Crystal; System; Method; Remark; Result
a-InGaZnO (In:Ga:Zn = 1:1:2); metal atom (of those within 4 Å) whose 1s level changes most at interstitial H (charge +1); LAK on r²SCAN geometries; "such values missed their lab check; a learned potential made the glass; some sites include a lasting rearrangement of the glass"; "size of the quadrupole coupling C_Q of ⁷¹Ga (highest of 11 sites where that is Ga) 27.8 MHz; scatter (1σ) of the size of the quadrupole coupling C_Q of ⁷¹Ga (over 11 sites where that is Ga) 6.0 MHz"
a-InGaZnO (In:Ga:Zn = 2:3:1); nearest metal to an H on metal at an O vacancy holding two H (charge 0); LAK on r²SCAN geometries; "such values missed their lab check; a learned potential made the glass; some sites include a lasting rearrangement of the glass"; "size of the quadrupole coupling C_Q of ⁷¹Ga (mean over 9 sites where that is Ga) 18.7 MHz; size of the quadrupole coupling C_Q of ⁷¹Ga (lowest of 9 sites where that is Ga) 7.0 MHz; size of the quadrupole coupling C_Q of ⁷¹Ga (highest of 9 sites where that is Ga) 29.2 MHz; scatter (1σ) of the size of the quadrupole coupling C_Q of ⁷¹Ga (over 9 sites where that is Ga) 6.8 MHz"